Simulation summary

[r2SCAN+rVV10, harmonic] OsSb2Te [P2_1/c], element: Sb: min ω_opt(Γ) (r2SCAN, < 0 if imaginary) = 56 1/cm, highest optical phonon frequency at the Gamma point calculated with r2SCAN without LO/TO splitting = 240 1/cm, ω_min at cell-doubling q-points (r2SCAN, negative if imaginary) = 43 1/cm, frequency of the most unstable phonon mode from r2SCAN (negative, or 0 if all modes are stable) = 0 1/cm, maximum phonon frequency (r2SCAN) = 247 1/cm, first moment of the normalized r2SCAN phonon density of states = 150 1/cm
[r2SCAN, harmonic] double perovskite ScBa2SbO6, element: Sb: min ω_opt(Γ) (r2SCAN, < 0 if imaginary) = 120 1/cm, highest optical phonon frequency at the Gamma point calculated with r2SCAN without LO/TO splitting = 748 1/cm, ω_min at cell-doubling q-points (r2SCAN, negative if imaginary) = 96 1/cm, frequency of the most unstable phonon mode from r2SCAN (negative, or 0 if all modes are stable) = 0 1/cm, maximum phonon frequency (r2SCAN) = 748 1/cm, first moment of the normalized r2SCAN phonon density of states = 312 1/cm